Simulation summary

* Al4P2AsSb (Pmm2): SevenNet-l3i5 (machine-learned potential) K_0 64 GPa